DFT results

At the WC level, Cs2SnGeBr3Cl3 in No. 47 (remark: doubtful: it includes the strain energy of another functional's geometry) shows an energy of mixing ΔE_mix (reference states: Cs2SnGeBr6 and Cs2SnGeCl6, both in space group P4/mmm) of -3.409 meV atom⁻¹.